Calculated properties

Pb2DySbO6 (R3)
functional: r²SCAN
formation enthalpy: -2.1 eV per atom

lanthanum technetium boride (LaTcB) (P4/nmm)
functional: GGA-PBEsol
formation enthalpy: -0.2 eV per atom

zinc antimonide (ZnSb2) (I41/amd)
functional: r2SCAN+rVV10
formation enthalpy: 0.0 eV per atom

CsRb(N3)2 (R-3m)
functional: r²SCAN
formation enthalpy: -0.2 eV per atom

magnesium zinc thorium nitride (MgZnTh2N4) (Pmc21)
functional: r²SCAN
formation enthalpy: -1.3 eV per atom

ReTeS (F-43m)
functional: r2SCAN+rVV10
formation enthalpy: -0.4 eV per atom

radium tin phosphide (RaSn2P2) (P42mc)
functional: r²SCAN
formation enthalpy: -0.5 eV per atom

SrZnOTe (R3m)
functional: DFT-LDA
formation enthalpy: -1.8 eV per atom